{"formula": "BaPdZn", "sg": "P63/mmc, no. 194", "case": "(11-24) surface", "xc": "r²SCAN", "surface energy γ [J/m2]": 0.65}
{"formula": "La3BiO6", "sg": "R-3, no. 148", "xc": "r²SCAN", "ε_STH − ε_VBM [eV]": 1.93, "self-trapping energy EST of a hole [eV]": 0.863}